| formula | case | theory | remark | result |
|---|---|---|---|---|
| addition reaction MoO2I2 + NH3 → Mo(NH2O)(OH)I2 in the gas phase | - | CCSD(T)//ωB97X-D3(BJ) | not checked against measurements; part of the path wasn't followed, so the barrier may be higher; its basis overbinds saddles with such heavy atoms, so the barrier is probably too low | enthalpy change from the isolated reactants to the transition state of step 1 of 2 on the S = 1 surface at 298 K 299.1 kJ/mol |
| gas-phase reaction Al(CH3CH(CH3)O)(CH3)2 + Si(NH2)(OSiH3)3 → Al(CH3)2(NH2) + Si(OSiH3)3(OCH(CH3)2) | second reactant: a molecular model of an amino group on oxide; surface modeled: silicon oxynitride | ωB97M-V//ωB97X-D3(BJ) | not checked against measurements | relative enthalpy ΔH of the singlet TS in step 1 of 2 at 298 K (separated reactants as zero) -98.9 kJ/mol |
| the gas-phase reaction HfCl4 + SiH3OSiOSiH3 → Hf(SiCl(OSiH3)2)Cl3 | second reactant: a molecular model of a twofold Si, which is a silylene; surface modeled: silica | CCSD(T)//ωB97X-D3(BJ) | not checked against measurements; its basis overbinds saddles with such heavy atoms, so the barrier is probably too low | relative enthalpy ΔH of the singlet TS in step 2 of 2 at 298 K (separated reactants as zero) -37.0 kJ/mol |
| ligand-exchange pathway from WF6 + AlCl3 to WClF5 + AlCl2F in the gas phase | - | PBE0-D3(BJ)//ωB97X-D3(BJ) | not checked against measurements; a lower saddle may exist | relative enthalpy ΔH of the singlet TS in step 1 of 2 at 298 K (separated reactants as zero) 10.6 kJ/mol |